Simulation summary

1. LiMn3Se4 (#121): r²SCAN formation energy -0.9 eV/atom
2. Cs5Ru2O9 (C2221): r²SCAN volume 25 Å³/atom
3. TiNiAs (#129): r²SCAN bulk modulus 173 GPa
4. Tl3PaS4 (#217): r2SCAN+rVV10 magnetic moment 0.0 μB/atom